Computed values

Compound  Symmetry  System  Theory  Remark  Surface energy [J/m2]  experiment
monoclinic sodium hydroxide  P21/m  (010) surface, film thickness 8.4 Å  DFT (PBEsol)  -  0.42  -
monoclinic AlAsIn2P2  Cm  (010) surface, film thickness 10.3 Å  r2SCAN meta-GGA  -  0.74  -
orthorhombic MoW2  Fmmm  (010) surface, film thickness 11.1 Å  DFT (PBEsol)  -  3.41  -
B1 vanadium monocarbide  -  (001) surface, film thickness 4.1 Å  WC  doubtful: it includes the strain energy of another functional's geometry  1.66  VC (Fm-3m): mean surface energy 1.35 J/m²